With r2SCAN meta-GGA, we obtain for NbLaSr2O6 (space group C2/m) an energy above the hull (EAH) of 32 meV/atom, a cohesive energy (E_coh) of 6.37 eV per atom and a volumetric mass density of 5.50 g/cm³.
With r2SCAN meta-GGA, we obtain for IrTl2K2O6 (space group C2/m) a B0 of 66 GPa.
With r²SCAN+rVV10, we obtain for SnInSb (space group P63mc) a mean In Bader volume of 26.0 Å^3, a mean Sn Bader volume of 27.9 Å^3 and a mean Sb Bader volume of 33.6 Å^3.
Calculations on ZnCoHf (space group Cmcm) with r2SCAN meta-GGA yield an electronic DOS at the Fermi energy of 0.46 per eV per atom.